Simulation summary

Calculations on LaSe$_2$F [P$\bar{1}$] with DFT-r2SCAN yield a mean Bader effective charge Q$_B$ of La of 2.06 e, a mean Bader effective charge Q$_B$ of Se of -0.63 e and a mean Bader effective charge Q$_B$ of F of -0.81 e.

Calculations on BiPdO$_3$ [P2$_1$/m] with DFT-r2SCAN yield a mean Bader effective charge Q$_B$ of Bi of 1.95 e, a mean Bader effective charge Q$_B$ of Pd of 1.18 e and a mean Bader effective charge Q$_B$ of O of -1.05 e.